DFT results

Within r2SCAN-D4//ωB97X-D3(BJ), the gas-phase dissociation GeMe2(NH2)2 → GeMe(NH2)2 + CH3 (remark: not checked against measurements) is found to have a bond strength (BDE, 0 K) of 3.00 eV.
Within ωB97M-V//ωB97X-D3(BJ), the gas-phase dissociation Ru(allyl)Br(CO)2 → Ru(allyl)Br(CO) + CO (remark: not checked against measurements) is found to have a bond strength (BDE, 0 K) of 1.13 eV.
Within r2SCAN-D4//ωB97X-D3(BJ), the unimolecular decomposition of AlCl2Br(g) to AlCl2(g) and Br(g) (remark: not checked against measurements) is found to have a bond strength (BDE, 0 K) of 4.19 eV.
the unimolecular decomposition of Al(CF3)Cl2(g) to Al(CF3)Cl(g) and Cl(g) was studied in r2SCAN-D4//ωB97X-D3(BJ) (remark: not checked against measurements), where its bond strength (BDE, 0 K) equals 4.91 eV.
Within B2GP-PLYP-D3(BJ)//ωB97X-D3(BJ), the gas-phase dissociation SiEt(OMe) → SiEt + OCH3 (remark: not checked against measurements) is found to have a bond strength (BDE, 0 K) of 4.68 eV.
the removal of CO from gaseous PtCl(CO) to leave PtCl was studied in PBE0-D3(BJ)//ωB97X-D3(BJ) (remark: not checked against measurements), where its bond strength (BDE, 0 K) equals 2.83 eV.
the unimolecular decomposition of SnF2Br2(g) to SnFBr2(g) and F(g) was studied in B2GP-PLYP-D3(BJ)//ωB97X-D3(BJ) (remark: not checked against measurements), where its bond strength (BDE, 0 K) equals 4.50 eV.
Within B2GP-PLYP-D3(BJ)//ωB97X-D3(BJ), the gas-phase dissociation RhCp(CO)(N2) → Rh(CO)(N2) + Cp (remark: not checked against measurements) is found to have a bond strength (BDE, 0 K) of 3.48 eV.
the gas-phase dissociation HfF2(NMe2) → HfF(NMe2) + F was studied in CCSD(T)//ωB97X-D3(BJ) (remark: not checked against measurements), where its bond strength (BDE, 0 K) equals 6.63 eV.
the removal of NH2 from gaseous BF(NH2)2 to leave BF(NH2) was studied in r2SCAN-D4//ωB97X-D3(BJ) (remark: not checked against measurements), where its bond strength (BDE, 0 K) equals 5.25 eV.
Within CCSD(T)//ωB97X-D3(BJ), CH–CH bond cleavage in gas-phase C2H2 (parent molecule: acetylene) (remark: not checked against measurements) is found to have a bond strength (BDE, 0 K) of 9.77 eV.
the unimolecular decomposition of FeI3(g) to FeI2(g) and I(g) was studied in ωB97M-V//ωB97X-D3(BJ) (remark: not checked against measurements; unsure, as CCSD(T) disagrees), where its bond strength (BDE, 0 K) equals 0.89 eV.
the gas-phase dissociation VCl3(SH) → VCl2(SH) + Cl was studied in PBE0-D3(BJ)//ωB97X-D3(BJ) (remark: not checked against measurements), where its bond strength (BDE, 0 K) equals 3.16 eV.
Within B2GP-PLYP-D3(BJ)//ωB97X-D3(BJ), the unimolecular decomposition of ReOBr(g) to ReO(g) and Br(g) (remark: not checked against measurements; a ground state's spin is unsure; lacks the spin-orbit correction) is found to have a bond strength (BDE, 0 K) of 4.22 eV.
Within ωB97M-V//ωB97X-D3(BJ), the gas-phase dissociation Cu(NH3) → Cu + NH3 (remark: not checked against measurements) is found to have a bond strength (BDE, 0 K) of 0.52 eV.
the gas-phase dissociation BEtCl → BCl + C2H5 was studied in ωB97M-V//ωB97X-D3(BJ) (remark: not checked against measurements), where its bond strength (BDE, 0 K) equals 2.53 eV.